| Crystal | Space group | Theory | ρ_calc [g/cm³] | Atomisation energy per atom [eV per atom] | Total DOS at the Fermi energy [per eV per atom] |
|---|---|---|---|---|---|
| Pt₂B | P6₃/mmc | r2SCAN meta-GGA | 17.36 | 6.04 | 0.602 |